Calculated properties

| compound | symmetry | system | functional | remark | result |
|---|---|---|---|---|---|
| ferroelectric orthorhombic HfO2 | - | nearest-neighbor Y_Hf–Y_Hf pair, global-minimum configuration found for each charge state | HSE06 | the pair may not be bound; not checked against measurements | lowest of the three principal elastic dipole components, charge -2, Fermi level pinned to the VBM (positive = lattice dilation) 14.7 eV; median eigenvalue of Pij for q = -2 and EF = Ev (positive = lattice expansion) 20.8 eV; largest principal value of the elastic dipole tensor in charge state -2 with the Fermi level at the VBM (positive for lattice expansion) 28.0 eV |
| wurtzite AlN | - | nearest-neighbor Y_Al–N_i pair, global-minimum configuration found for each charge state | r²SCAN | not checked against measurements | lowest of the three principal elastic dipole components, charge +1, Fermi level pinned to the VBM (positive = lattice dilation) 25.1 eV; median eigenvalue of Pij for q = +1 and EF = Ev (positive = lattice expansion) 28.9 eV; largest principal value of the elastic dipole tensor in charge state +1 with the Fermi level at the VBM (positive for lattice expansion) 36.1 eV |
| hafnon (HfSiO4) | - | nearest-neighbor Si_Hf–Ti_Hf pair, global-minimum configuration found for each charge state | r²SCAN | not checked against measurements | P_min (q = 0), lowest principal value of the elastic dipole tensor Pij (P > 0 for expansion) -29.5 eV; intermediate eigenvalue of the elastic dipole tensor in charge state 0 (positive for lattice expansion) -24.7 eV; elastic dipole tensor, max. principal value (q = 0, > 0 for expansion) -5.0 eV |
| alpha-Al2O3 | R-3c | Ge on Al's site next to interstitial O, in its lowest form at each charge | DD-r2SCAN | the pair may not be bound; not checked against measurements | lowest of the three principal elastic dipole components, charge +1, Fermi level pinned to the VBM (positive = lattice dilation) 10.9 eV; median eigenvalue of Pij for q = +1 and EF = Ev (positive = lattice expansion) 15.2 eV; largest principal value of the elastic dipole tensor in charge state +1 with the Fermi level at the VBM (positive for lattice expansion) 20.4 eV |
| 4H-SiC | - | vanadium substitutional on Si adjacent to a Si monovacancy, global-minimum configuration found for each charge state | DD-r2SCAN | the spin is unsure; not checked against measurements | lowest of the three principal elastic dipole components, charge -3, Fermi level pinned to the VBM (positive = lattice dilation) 7.0 eV; median eigenvalue of Pij for q = -3 and EF = Ev (positive = lattice expansion) 11.3 eV; largest principal value of the elastic dipole tensor in charge state -3 with the Fermi level at the VBM (positive for lattice expansion) 14.1 eV |
| diamond cubic Si | - | nearest-neighbor Bi_Si–Pt_Si pair, global-minimum configuration found for each charge state | r²SCAN | the spin is unsure | lowest of the three principal elastic dipole components, charge +1, Fermi level pinned to the VBM (positive = lattice dilation) 3.4 eV; median eigenvalue of Pij for q = +1 and EF = Ev (positive = lattice expansion) 3.4 eV; largest principal value of the elastic dipole tensor in charge state +1 with the Fermi level at the VBM (positive for lattice expansion) 20.2 eV |
| orthorhombic Si2N2O | Cmc21 | nearest-neighbor Al_Si–N_O pair, global-minimum configuration found for each charge state | DD-r2SCAN | the supercell may bias an open shell's anisotropy; not checked against measurements | P_min (q = 0), lowest principal value of the elastic dipole tensor Pij (P > 0 for expansion) 8.0 eV; intermediate eigenvalue of the elastic dipole tensor in charge state 0 (positive for lattice expansion) 9.6 eV; elastic dipole tensor, max. principal value (q = 0, > 0 for expansion) 10.7 eV |
| alpha-quartz SiO2 | P3221 | nearest-neighbor As_Si–Zr_Si pair, global-minimum configuration found for each charge state | HSE06 | not checked against measurements | lowest of the three principal elastic dipole components, charge +1, Fermi level pinned to the VBM (positive = lattice dilation) -2.7 eV; median eigenvalue of Pij for q = +1 and EF = Ev (positive = lattice expansion) 3.6 eV; largest principal value of the elastic dipole tensor in charge state +1 with the Fermi level at the VBM (positive for lattice expansion) 9.0 eV |
| zinc-blende GaAs | F-43m | interstitial Si, in the lowest form on its migration path | HSE06 | a rival form or path lies close; the same calculation in r2SCAN missed its lab check | P_min (q = 0), lowest principal value of the elastic dipole tensor Pij (P > 0 for expansion) 6.9 eV; intermediate eigenvalue of the elastic dipole tensor in charge state 0 (positive for lattice expansion) 9.0 eV; elastic dipole tensor, max. principal value (q = 0, > 0 for expansion) 19.8 eV |
| anatase TiO2 | I41/amd | He_i, in the lowest-lying minimum on its diffusion path | r²SCAN | not checked against measurements | P_min (q = 0), lowest principal value of the elastic dipole tensor Pij (P > 0 for expansion) 0.2 eV; intermediate eigenvalue of the elastic dipole tensor in charge state 0 (positive for lattice expansion) 3.3 eV; elastic dipole tensor, max. principal value (q = 0, > 0 for expansion) 4.6 eV |
| monoclinic Ga2O3 | - | nearest-neighbor N_O–Sn_Ga pair, global-minimum configuration found for each charge state | HSE06 | not checked against measurements | P_min (q = 0), lowest principal value of the elastic dipole tensor Pij (P > 0 for expansion) 8.9 eV; intermediate eigenvalue of the elastic dipole tensor in charge state 0 (positive for lattice expansion) 10.1 eV; elastic dipole tensor, max. principal value (q = 0, > 0 for expansion) 11.1 eV |
| hexagonal GaN | - | nearest-neighbor Cd_Ga–Ge_Ga pair, global-minimum configuration found for each charge state | HSE06 | not checked against measurements | lowest of the three principal elastic dipole components, charge +1, Fermi level pinned to the VBM (positive = lattice dilation) 6.8 eV; median eigenvalue of Pij for q = +1 and EF = Ev (positive = lattice expansion) 9.1 eV; largest principal value of the elastic dipole tensor in charge state +1 with the Fermi level at the VBM (positive for lattice expansion) 12.4 eV |